Computed values

With DFT (r2SCAN), we obtain for H on N's site at the threading edge (a-type) dislocation in AlN (P6₃mc, No. 186) (Burgers vector 1/3⟨11-20⟩, line along [0001], glide plane (1-100), core structure: 4 ring, one defect per 10.0 Å of line) a shortest interatomic distance to H at the core in charge state 0 of 1.63 Å, a Löwdin atomic charge of H at the dislocation core (defect charge state 0) of -0.21 e, a distance of the lowest-energy site from the dislocation core centre, charge state 0 of 1.4 Å and a Voronoi excess volume, before segregation, of its most favourable core site at charge 0 of -3.2 %. Calculations on interstitial H at the P core of the Lomer edge dislocation in InP (F-43m, No. 216) (Burgers vector 1/2⟨110⟩, line along ⟨110⟩, glide plane (001), core structure: 5/7 ring, one defect per 16.7 Å of line) with DFT (r2SCAN) (remark: the crystal between the cell's cores is strongly sheared) yield a shortest interatomic distance to H at the core in charge state +1 of 1.43 Å, a Löwdin atomic charge of H at the dislocation core (defect charge state +1) of 0.00 e, a distance of the lowest-energy site from the dislocation core centre, charge state +1 of 8.4 Å and a Voronoi excess volume, before segregation, of its most favourable core site at charge +1 of 1.3 %.